* interstitial Na in amorphous Ti₃₇Al₂₇C₃₆, initially placed in the largest voids and relaxed, averaged over sites: r²SCAN (remark: a learned potential made the glass) μ(Na) at the saddle point, lowest-barrier hop 0.0 Bohr magnetons, closest-atom distance from Na at the transition state of the lowest-barrier diffusion hop 2.44 Å